Simulation summary

Compound	Case	Theory	Remark	Dopant-induced shift in the vacuum-level step ΔE_vac (P+ surface minus P− surface) [eV]
a free-standing (111) film of 6 cation layers cut from polar orthorhombic (Pca21) HfO2	polar axis c, 1×2 cell, with 2 × (OH⁻ added on the positive face and H⁺ added on the negative face), doped with 2 Al for Hf and 1 O vacancy per 90 Å² cell, dopants in the outermost cation layer at the polarization's negative face	r2SCAN on r2SCAN+rVV10 geometries	not checked against measurements; includes a lasting rearrangement of the host; sensitive to the arrangement of H	-0.10